Simulation summary

## Ti at the Σ17 (410)[001] symmetric-tilt GB of fcc Cu, Cu-site substitution, solute areal density 3.79 nm⁻²
r2SCAN results
shortest Ti-Cu distance: 2.64 Å
Bader charge of the Ti solute: 1.47 e
expansion normal to the boundary, relative to the clean one: 0.06 Å